First-principles data

Within r2SCAN+rVV10 on rev-vdW-DF2 geometries, an ordered monolayer of the thiol C8H18S (R-SH → RS* + ½ H2, R = octyl) on bare TiN(100) surface (packing density 3.2 molecules/nm², 2 per supercell) (remark: not checked against measurements) is found to have a reaction energy per molecule (from the uncoated surface and the gas, negative if favourable) of -1.86 eV and a work function of the uncoated surface of 2.79 eV.
Within r2SCAN+rVV10, MoOF4 adsorbed on a full inhibitor layer of butanethiol (bound by BuSH → C4H9* + S* + ½ H2; 2.7 per nm²) on clean W(110) surface (surface cell area 1.48 nm²) (remark: not checked against measurements; the inhibitors move aside, over an unknown barrier) is found to have a molecular adsorption energy (negative if bound) of -2.87 eV.
AlHCl<sub>2</sub> on Ru(0001) was studied in detailed balance with unit sticking on RPBE//rev-vdW-DF2 (remark: the same calculation in rev-vdW-DF2 missed its lab check on binding energies), where its log10 of the desorption rate constant in s⁻¹ (200 °C) equals -4.2, its log10 of the desorption rate constant in s⁻¹ (300 °C) equals -0.6 and its log10 of the desorption rate constant in s⁻¹ (400 °C) equals 1.9.
gaseous Si2Cl6⁻ (doublet, anion of: hexachlorodisilane (HCDS)) was studied in ωB97X-D3(BJ), where its largest Cl-Si-Si angle (at the central atom) equals 143 degrees.
Within HSE06 on r2SCAN geometries, a Zn atom (bonded to 4 O; 3.87 Å from the defect) at an O vacancy holding two H (charge 0; as two H on metals; the missing O was bonded to 1 Ga and 3 Zn; nearest metals Ga at 1.9 Å, Zn at 2.0 Å, Zn at 2.0 Å, Zn at 2.3 Å and Ga at 3.4 Å) in non-crystalline In–Ga–Zn oxide with [In]:[Ga]:[Zn] = 1:3:6 (remark: such values missed their lab check; a learned potential made the glass) is found to have a quadrupole coupling C_Q of ⁶⁷Zn of 19.9 MHz.
Within r2SCAN with HSE06 band edges + a polaron self-interaction correction, Al on Ge's site in alpha-quartz GeO2 [P3121] (remark: the host's gap may be too narrow; the carriers probably lie mostly on the host's atoms; this method missed its lab check) is found to have a transition level above valence band (0/-1) of 2.25 eV and a transition level below conduction band (0/-1) of 3.23 eV.
Within r2SCAN, a freestanding 1.06-nm-thick (110)-oriented thin film of IrAl [Pm-3m] (thickness: 5 atomic layers, top-side adsorbate: ordered N at 7.9 atoms/nm², temperature: 300 K, transport direction: [001]) (remark: not checked against measurements; the adsorbed layer is unstable against desorbing as molecules) is found to have a ballistic conductance per width of 8.75 G₀/nm, a ballistic conductance per cross-sectional area of 0.641 ×10¹⁵ S/m², a ratio to the bulk's ballistic conductance per area of 1.99, a ratio to the bulk's conductivity (at the same constant relaxation time) of 2.04 and a ratio to the clean film's ballistic conductance (along the same crystal direction) of 0.810.
Within r2SCAN, the interstitial O<sub>2</sub> molecule in InGaZnO<sub>4</sub> (amorphous) (charge -2, as a peroxide ion, with O bonded to Zn at 1.91 Å, In at 2.23 Å, Zn at 2.41 Å, and O bonded to Zn at 1.93 Å, Ga at 2.00 Å) (remark: a learned potential made the glass) is found to have a O-O bond length of 1.490 Å, a highest harmonic wavenumber of the defect's atoms, with the host held of 860 cm-1 and a mean Bader charge of that O of -0.72 e.
The reaction O-H* + SiMe3(NMe2) → O-SiMe3* + HNMe2 (first ligand exchange) on α-quartz SiO2(0001) with 9.7 geminal silanols per nm² (1.44 nm² supercell) was studied in RPBE//r2SCAN+rVV10 (remark: r2SCAN+rVV10 missed its lab check on barriers), where its activation barrier (from the adsorbed state) equals 1.05 eV, its transition-state energy (relative to the separated reactants) equals 1.12 eV, its reverse barrier (from the adsorbed products) equals 1.34 eV and its overall barrier (largest rise from any state to a later one, desorption included) equals 1.12 eV.
Within B2GP-PLYP-D3(BJ)//ωB97X-D3(BJ), gaseous TaClBr3⁻ (triplet, anion of: tribromochlorotantalum) (remark: the singlet is spin-contaminated, so the true gap is probably about twice this) is found to have an electronic energy of the singlet relative to the triplet of 0.28 eV.
Within HISS, a vacancy of Si next to interstitial Li in diamond cubic Si [Fd-3m] (net spin 2 μB at charge +1 and 3 μB at charge 0) (remark: the spin is unsure; such values missed their lab check) is found to have a vertical emission energy if radiative (electron capture at charge +1) of 0.93 eV, a vertical photoionization energy (electron release from charge 0) of 1.26 eV, a vertical emission energy if radiative (hole capture at charge 0) of 0.16 eV and a vertical photoionization energy (hole release from charge +1) of 0.48 eV.
heavily doped InP (F-43m) with 1.56% substitution of P by S ([S] = 3.1×10²⁰ cm⁻³) (ordered array of charge-neutral dopants, undoped lattice constants from r2SCAN+rVV10) was studied in r2SCAN (remark: not checked against measurements), where its change from spin-orbit coupling in the Fermi level's depth in the band (undoped host with as many electrons in rigid bands) equals -0.002 eV.
Within binary-encounter-Bethe (BEB) theory on Hartree-Fock orbitals with an ωB97M-V threshold, gaseous CoCp(OH2) (name: aqua(cyclopentadienyl)cobalt) (remark: not checked against measurements; Hartree-Fock's electronic state may differ from DFT's) is found to have a total electron-impact ionization cross section at 8 eV of 0.468 Å², a total electron-impact ionization cross section at 10 eV of 1.35 Å², a total electron-impact ionization cross section at 12 eV of 2.23 Å², a total electron-impact ionization cross section at 15 eV of 3.79 Å², a total electron-impact ionization cross section at 20 eV of 6.83 Å² and a total electron-impact ionization cross section at 30 eV of 11.7 Å².
Sn on the Se site (SnSe) in 2H-molybdenum diselenide was studied in r2SCAN+rVV10 with HSE06 band edges, where its transition level above valence band (0/-1) equals 0.64 eV, its transition level below conduction band (0/-1) equals 0.75 eV, its transition level above valence band (-1/-2) equals 0.98 eV and its transition level below conduction band (-1/-2) equals 0.41 eV.
an extra Ru atom in amorphous HfAl2O5 (mean over cells' lowest sites) was studied in r2SCAN (remark: not checked against measurements; a learned potential made the glass), where its transition level above valence band (+4/+3) equals 0.57 eV, its transition level above valence band (+3/+2) equals 1.48 eV, its transition level above valence band (+2/0) equals 2.81 eV and its transition level above valence band (0/-1) equals 3.47 eV.
Ni–F bond cleavage in adsorbed NiF, leaving Ni* and F*, on NiSi<sub>2</sub>(111) with Si termination was studied in rev-vdW-DF2 (remark: the saddle is mainly another motion than the bond's breaking), where its Ni-F distance in the transition state (breaking bond) equals 1.83 Å, its magnitude of the transition state's imaginary frequency (rigid slab) equals 51 cm-1, its net Bader charge on the adsorbate in the transition state equals -0.57 e and its zero-point correction to the forward barrier equals 0.00 eV.